Calculated properties

We ran DFT (r2SCAN) on GdO2 (space group C2/m, monoclinic) (calculated at 300 K) and found that its third- to second-order force ratio F3/F2 in percent at classical thermal displacements is 18, its percentage contribution of four-phonon processes to the scattering of heat-carrying phonons is 6 and its percentage contribution of tunneling to thermal conductivity is 1.